Formula	Case	Method	Lowest zone-centre optic mode frequency (negative when imaginary) [cm^-1]
molybdenum disulfide (MoS<sub>2</sub>)	two-dimensional structure, +3% uniaxial strain along a shortest lattice vector	GFN1-xTB (tight binding)	232.2